First-principles data

unimolecular decomposition of CClBr<sub>2</sub>(g) to CClBr(g) and Br(g) by r²SCAN-D4//ωB97X-D3(BJ) (remark: not checked against measurements) -> BDE(0 K) 2.46 eV
gas-phase dissociation ZrF4(NCMe) → ZrF4 + MeCN, NCMe: acetonitrile by r²SCAN-D4//ωB97X-D3(BJ) (remark: not checked against measurements) -> BDE(0 K) 0.75 eV
gas-phase dissociation BMe3 → BMe2 + CH3 by PBE0-D3(BJ)//ωB97X-D3(BJ) (remark: not checked against measurements) -> BDE(0 K) 4.29 eV
the gas-phase dissociation AlMe(vinyl) → AlMe + C2H3 by B2GP-PLYP-D3(BJ)//ωB97X-D3(BJ) (remark: not checked against measurements) -> BDE(0 K) 2.28 eV
unimolecular decomposition of ZrOI<sub>2</sub>(g) to ZrOI(g) and I(g) by r²SCAN-D4//ωB97X-D3(BJ) (remark: not checked against measurements) -> BDE(0 K) 3.59 eV
gas-phase dissociation SiH3(OEt) → SiH3 + OEt by CCSD(T)//ωB97X-D3(BJ) (remark: not checked against measurements; a structure keeps a stray imaginary mode) -> BDE(0 K) 4.74 eV
unimolecular decomposition of BClI(g) to BCl(g) and I(g) by B2GP-PLYP-D3(BJ)//ωB97X-D3(BJ) (remark: not checked against measurements) -> BDE(0 K) 1.97 eV
unimolecular decomposition of CrOBr<sub>3</sub>(g) to CrBr<sub>3</sub>(g) and O(g) by CCSD(T)//ωB97X-D3(BJ) (remark: not checked against measurements; some of this molecule's thresholds have a large triples correction) -> BDE(0 K) 4.53 eV